Simulation summary

With r²SCAN, we obtain for trigonal CoCaIO6 (space group P312, No. 149) a LTC in the direction of easiest heat flow at 300 K from the phonon Boltzmann equation at the r2SCAN level of 18.34 W/(m K). With r²SCAN, we obtain for tetragonal Sc2GeSe (space group I4_1/amd, No. 141) (temperature: 300) (remark: without scattering by electrons; metallic, and in good metals electrons carry most of the heat; the lattice part leaves out scattering by electrons, so may be too high) a LTC in the direction of easiest heat flow at 300 K from the phonon Boltzmann equation at the r2SCAN level of 27.10 W/(m K), a lattice contribution to the thermal conductivity at 300 K (directional average, single isotope per element, r2SCAN + BTE) of 26.65 W/(m K), a lattice thermal conductivity κa at 300 K from r2SCAN BTE calculations of 27.10 W/(m K), a b-axis lattice thermal conductivity at 300 K from the Boltzmann transport equation with r2SCAN of 27.10 W/(m K) and a lattice thermal conductivity along [001] at 300 K obtained by solving the BTE with r2SCAN force constants of 17.85 W/(m K). Calculations on HfO2 (space group Pca21) (temperature: 300, grain: 1) with r²SCAN yield a LTC in the direction of easiest heat flow at 300 K from the phonon Boltzmann equation at the r2SCAN level of 12.35 W/(m K), a lattice contribution to the thermal conductivity at 300 K (directional average, single isotope per element, r2SCAN + BTE) of 11.06 W/(m K), a four-phonon contribution to the total scattering rate of heat-carrying phonons at 300 K (BTE, r2SCAN) of 2.8 %, a r2SCAN BTE mean free path Λ50 at 50% thermal conductivity accumulation at 300 K of 44.7 nm, a lattice thermal conductivity κa at 300 K from r2SCAN BTE calculations of 10.27 W/(m K) and a b-axis lattice thermal conductivity at 300 K from the Boltzmann transport equation with r2SCAN of 10.43 W/(m K). As measured, HfO2 (monoclinic, P21/c) has a thermal conductivity of 1.67 W/(m K) (311 K). With r²SCAN, we obtain for rhombohedral ZrMgO3 (space group R3c, No. 161) a LTC in the direction of easiest heat flow at 300 K from the phonon Boltzmann equation at the r2SCAN level of 11.26 W/(m K). Calculations on cubic In5AgS8 (space group F-43m, No. 216) with r²SCAN yield a LTC in the direction of easiest heat flow at 300 K from the phonon Boltzmann equation at the r2SCAN level of 2.29 W/(m K). Calculations on CuCdAlTe3 (space group Cc) (temperature: 300) with r²SCAN yield a LTC in the direction of easiest heat flow at 300 K from the phonon Boltzmann equation at the r2SCAN level of 5.17 W/(m K), a lattice contribution to the thermal conductivity at 300 K (directional average, single isotope per element, r2SCAN + BTE) of 4.57 W/(m K), a four-phonon contribution to the total scattering rate of heat-carrying phonons at 300 K (BTE, r2SCAN) of 14.5 %, a r2SCAN BTE mean free path Λ50 at 50% thermal conductivity accumulation at 300 K of 168.9 nm, a lattice thermal conductivity κa at 300 K from r2SCAN BTE calculations of 4.68 W/(m K) and a b-axis lattice thermal conductivity at 300 K from the Boltzmann transport equation with r2SCAN of 4.17 W/(m K). With r2SCAN+rVV10, we obtain for triclinic US2O9 (space group P-1, No. 2) a LTC in the direction of easiest heat flow at 300 K from the phonon Boltzmann equation at the r2SCAN level of 1.69 W/(m K). Calculations on distorted infinite-layer FeCaO2 (temperature: 300) with r²SCAN (remark: without scattering by spins) yield a LTC in the direction of easiest heat flow at 300 K from the phonon Boltzmann equation at the r2SCAN level of 8.03 W/(m K), a lattice contribution to the thermal conductivity at 300 K (directional average, single isotope per element, r2SCAN + BTE) of 7.01 W/(m K), a lattice thermal conductivity κa at 300 K from r2SCAN BTE calculations of 8.03 W/(m K), a b-axis lattice thermal conductivity at 300 K from the Boltzmann transport equation with r2SCAN of 8.03 W/(m K) and a lattice thermal conductivity along [001] at 300 K obtained by solving the BTE with r2SCAN force constants of 4.88 W/(m K). Calculations on orthorhombic CuYBaS3 (space group Cmcm, No. 63) with r²SCAN yield a LTC in the direction of easiest heat flow at 300 K from the phonon Boltzmann equation at the r2SCAN level of 3.49 W/(m K). With r2SCAN+rVV10, we obtain for tetragonal Al2GeSe (space group I-42d, No. 122) a LTC in the direction of easiest heat flow at 300 K from the phonon Boltzmann equation at the r2SCAN level of 24.37 W/(m K). Calculations on Mg4ZnO5 (space group C2/m) with r²SCAN yield a LTC in the direction of easiest heat flow at 300 K from the phonon Boltzmann equation at the r2SCAN level of 20.38 W/(m K). Calculations on Zn2SiO4 phase III with r²SCAN yield a LTC in the direction of easiest heat flow at 300 K from the phonon Boltzmann equation at the r2SCAN level of 12.74 W/(m K). With r2SCAN+rVV10, we obtain for Ag2ZnSiTe4 (space group I-4) a LTC in the direction of easiest heat flow at 300 K from the phonon Boltzmann equation at the r2SCAN level of 1.15 W/(m K). With r²SCAN, we obtain for Sn7SiO16 (space group Immm) a LTC in the direction of easiest heat flow at 300 K from the phonon Boltzmann equation at the r2SCAN level of 17.97 W/(m K). Calculations on In2AlN3 (space group Cmc21) with r²SCAN yield a LTC in the direction of easiest heat flow at 300 K from the phonon Boltzmann equation at the r2SCAN level of 52.73 W/(m K). With r²SCAN, we obtain for Sc2GeTe4 (space group C2/m) (temperature: 300) a LTC in the direction of easiest heat flow at 300 K from the phonon Boltzmann equation at the r2SCAN level of 1.29 W/(m K), a lattice contribution to the thermal conductivity at 300 K (directional average, single isotope per element, r2SCAN + BTE) of 0.96 W/(m K), a four-phonon contribution to the total scattering rate of heat-carrying phonons at 300 K (BTE, r2SCAN) of 19.6 %, a r2SCAN BTE mean free path Λ50 at 50% thermal conductivity accumulation at 300 K of 10.5 nm, a lattice thermal conductivity κa at 300 K from r2SCAN BTE calculations of 0.67 W/(m K) and a b-axis lattice thermal conductivity at 300 K from the Boltzmann transport equation with r2SCAN of 1.29 W/(m K). With r2SCAN+rVV10, we obtain for MgCdBe2Se4 (space group I-42m) a LTC in the direction of easiest heat flow at 300 K from the phonon Boltzmann equation at the r2SCAN level of 10.09 W/(m K). Calculations on LiGe3SbTe5 (space group Cm) (temperature: 300) with r²SCAN yield a LTC in the direction of easiest heat flow at 300 K from the phonon Boltzmann equation at the r2SCAN level of 1.01 W/(m K), a lattice contribution to the thermal conductivity at 300 K (directional average, single isotope per element, r2SCAN + BTE) of 0.74 W/(m K), a four-phonon contribution to the total scattering rate of heat-carrying phonons at 300 K (BTE, r2SCAN) of 16.5 %, a r2SCAN BTE mean free path Λ50 at 50% thermal conductivity accumulation at 300 K of 7.9 nm, a lattice thermal conductivity κa at 300 K from r2SCAN BTE calculations of 0.43 W/(m K) and a b-axis lattice thermal conductivity at 300 K from the Boltzmann transport equation with r2SCAN of 1.01 W/(m K). Calculations on tetragonal ZnCdSe2 (space group P-4m2, No. 115) with r²SCAN yield a LTC in the direction of easiest heat flow at 300 K from the phonon Boltzmann equation at the r2SCAN level of 7.32 W/(m K). With r²SCAN, we obtain for monoclinic BeYKF6 (space group P2_1/m, No. 11) a LTC in the direction of easiest heat flow at 300 K from the phonon Boltzmann equation at the r2SCAN level of 1.51 W/(m K). Calculations on orthorhombic SnCaO3 (space group Pnma, No. 62) with r²SCAN yield a LTC in the direction of easiest heat flow at 300 K from the phonon Boltzmann equation at the r2SCAN level of 7.02 W/(m K). With r²SCAN, we obtain for AlScO3 perovskite (space group Pnma, No. 62) a LTC in the direction of easiest heat flow at 300 K from the phonon Boltzmann equation at the r2SCAN level of 13.12 W/(m K) and a r2SCAN gain in phonon thermal conductivity at 300 K with all elements monoisotopic of 0.27 %. With r²SCAN, we obtain for Li4Ca2MgSi2N6 (space group C2/m) a LTC in the direction of easiest heat flow at 300 K from the phonon Boltzmann equation at the r2SCAN level of 9.91 W/(m K). With r2SCAN+rVV10, we obtain for olivine-type Mg2GeS4 a LTC in the direction of easiest heat flow at 300 K from the phonon Boltzmann equation at the r2SCAN level of 6.27 W/(m K) and an increase in lattice thermal conductivity on isotopic purification at 300 K (dispersion-corrected r2SCAN) of 1.9 %. Calculations on monoclinic ZnHg2S3 (space group Cc, No. 9) (temperature: 300) with r2SCAN+rVV10 yield a LTC in the direction of easiest heat flow at 300 K from the phonon Boltzmann equation at the r2SCAN level of 0.68 W/(m K), a lattice contribution to the thermal conductivity at 300 K (directional average, single isotope per element, r2SCAN + BTE) of 0.51 W/(m K), a four-phonon contribution to the total scattering rate of heat-carrying phonons at 300 K (BTE, r2SCAN) of 35.7 %, a r2SCAN BTE mean free path Λ50 at 50% thermal conductivity accumulation at 300 K of 5.1 nm, a lattice thermal conductivity κa at 300 K from r2SCAN BTE calculations of 0.45 W/(m K) and a b-axis lattice thermal conductivity at 300 K from the Boltzmann transport equation with r2SCAN of 0.39 W/(m K). Calculations on hexagonal CuLa3GeSe7 (space group P6_3, No. 173) with r2SCAN+rVV10 yield a LTC in the direction of easiest heat flow at 300 K from the phonon Boltzmann equation at the r2SCAN level of 2.03 W/(m K). Calculations on HgBeSe2 (space group I-42d) with r²SCAN yield a LTC in the direction of easiest heat flow at 300 K from the phonon Boltzmann equation at the r2SCAN level of 1.63 W/(m K). Calculations on tetragonal SnBeCu2Se4 (space group I-4, No. 82) with r2SCAN+rVV10 yield a LTC in the direction of easiest heat flow at 300 K from the phonon Boltzmann equation at the r2SCAN level of 6.56 W/(m K). Calculations on CaSc2Te4 (space group P2/m) with r²SCAN yield a LTC in the direction of easiest heat flow at 300 K from the phonon Boltzmann equation at the r2SCAN level of 4.89 W/(m K). Calculations on tetragonal Si2BAs (space group I-42d, No. 122) with r²SCAN yield a LTC in the direction of easiest heat flow at 300 K from the phonon Boltzmann equation at the r2SCAN level of 89.42 W/(m K) and a r2SCAN gain in phonon thermal conductivity at 300 K with all elements monoisotopic of 2.55 %. With r2SCAN+rVV10, we obtain for orthorhombic ScCuSrTe3 (space group Cmcm, No. 63) a LTC in the direction of easiest heat flow at 300 K from the phonon Boltzmann equation at the r2SCAN level of 2.76 W/(m K). With r²SCAN, we obtain for pyrite-type ZnO2 a LTC in the direction of easiest heat flow at 300 K from the phonon Boltzmann equation at the r2SCAN level of 12.86 W/(m K).